- A15 Ta3Au (space group Pm-3n), Ru_{Au}, substituted fraction x = 1/8: PBEsol ΔE_sub -1.0 eV
- monoclinic Ca3LaTi4O12 (space group Pm), S_{O} (site 4 of 8), substituted fraction x = 1/24: PBEsol ΔE_sub 4.4 eV
- SrAu10Al2 (space group P-1), Pd substituting for Au (next to 2 Al, 7 Au and 1 Sr), 1 in 20: MACE-MPA-0 (machine-learned potential) ΔE_sub -0.4 eV
- Ag2HgGeS2Se2 (space group Fmm2), Cl substituting for Se, 1 in 8: MACE-MPA-0+D3(BJ) (machine-learned potential) ΔE_sub -0.6 eV
- L12 Pt3Sn (space group Pm-3m), Sc_{Sn}, substituted fraction x = 1/8: PBEsol ΔE_sub -2.7 eV
- MoAl5 (space group C2/c), Sb substituting for Mo, 1 in 6: SOGGA11 (remark: doubtful: it includes the strain energy of another functional's geometry) ΔE_sub 4.0 eV
- Ti4Ir7Si6 (space group Im-3m), Mg substituting for Ti, 1 in 8: r2SCAN+D3(BJ)-ATM ΔE_sub 0.5 eV
- La2PdAu3Ge4 (space group P4mm), Ag substituting for Au (5-fold site), 1 in 12: PET-MAD-S 1.6 (machine-learned potential) ΔE_sub 0.7 eV
- FeSi-type PtAl, Nb_{Pt}, substituted fraction x = 1/16: HSE06 (remark: doubtful: it includes the strain energy of another functional's geometry) ΔE_sub 3.6 eV
- Zr2TiIn (space group P4/mmm), Nb substituting for Zr, 1 in 16: HSE06 ΔE_sub 0.4 eV
- tetragonal YFeGe (space group I4/mmm), Pb_{Ge}, substituted fraction x = 1/10: MACE-MPA-0 (machine-learned potential) ΔE_sub 1.6 eV
- trigonal Cu2Al3 (space group P-3m1), Ni_{Cu}, substituted fraction x = 1/12: SevenNet-l3i5 (machine-learned potential) ΔE_sub -1.2 eV
- monoclinic Sr6SeTe5 (space group C2/m), Cl_{Te} (site 1 of 3), substituted fraction x = 1/15: WC (remark: doubtful: it includes the strain energy of another functional's geometry) ΔE_sub -0.3 eV
- tetragonal IrRh3 (space group I4/mmm), Mn_{Rh} (site 1 of 2), substituted fraction x = 1/24: r²SCAN (remark: doubtful) ΔE_sub -0.9 eV
- chalcopyrite-type zinc tin diphosphide, Mg_{Sn}, substituted fraction x = 1/10: HSE06 (remark: doubtful: it includes the strain energy of another functional's geometry) ΔE_sub 1.4 eV
- monoclinic Zn2SSe (space group Cm), Te_{S} (site 1 of 3), substituted fraction x = 1/9: r2SCAN+SOC (remark: doubtful: it includes the strain energy of another functional's geometry) ΔE_sub 1.1 eV
- tetragonal Mg2HgZnTe4 (space group P-4m2), Ga_{Zn}, substituted fraction x = 1/4: HSE06 (remark: doubtful: it includes the strain energy of another functional's geometry) ΔE_sub 1.2 eV
- monoclinic In6N2P3As (space group Cm), Te_{As}, substituted fraction x = 1/4: r²SCAN (remark: doubtful) ΔE_sub 0.1 eV
- orthorhombic Cd3ZnSe2Te2 (space group Pmm2), Ga_{Cd} (site 1 of 3), substituted fraction x = 1/12: LDA (remark: doubtful: it includes the strain energy of another functional's geometry) ΔE_sub 0.7 eV
- trigonal Ti6Al2N (space group P-3m1), Ge_{Al}, substituted fraction x = 1/6: BEEF-vdW (remark: doubtful: it includes the strain energy of another functional's geometry) ΔE_sub -0.4 eV
- Y2Cu3Si (space group Pmm2), In substituting for Si, 1 in 4: HSE06 ΔE_sub 0.7 eV
- CV2 (space group P-3m1), O substituting for C, 1 in 9: r²SCAN ΔE_sub -2.5 eV
- Ni2Ge (space group P63/mmc), Mn substituting for Ni (11-fold site), 1 in 24: PBEsol ΔE_sub 0.7 eV
- orpiment (arsenious sulfide) (space group P21/c), Bi_{As} (site 2 of 2), substituted fraction x = 1/16: MACE-MPA-0+D3(BJ) (machine-learned potential) (remark: doubtful: it relaxed to a cell whose proportions differ from the given one's by over 8%) ΔE_sub -0.4 eV